A Si atom (bonded to 4 C at 1.86 to 1.99 Å; 0.8 Å into the 4H-SiC from the interface at the Si face (0001) of 4H-SiC) in a stack of SiO2/4H-SiC (polar faces, model 3) was studied in DFT-HSE06 (remark: one small model of the interface), where its IAO atomic charge of silicon in the electronic ground state equals 1.03 e.
A Si atom (bonded to 3 Si at 2.28 to 2.33 Å and 1 Ge at 2.40 Å; 2.3 Å into the Si0.5Ge0.5 from the interface) in a stack of SiO2 on strain-free, (001)-oriented Si0.5Ge0.5 was studied in DFT-HSE06 (remark: one small model of the interface; the alloy is an ordered stand-in), where its IAO atomic charge of silicon in the electronic ground state equals -0.15 e.